Simulation summary

h-boron nitride, Si-for-B substitution neighboring a Si-for-B substitution (Si_B–Si_B), at the measured lattice, charge +1, spin 1/2, about C1 symmetry, nucleus: B with 3 N at 1.43 to 1.46 Å, 2.63 Å from the atom with the most spin by r²SCAN on HSE06 geometries → ¹¹B quadrupolar coupling constant CQ 3.71 MHz, net unpaired spin inside the atomic Voronoi polyhedron 0.005 electrons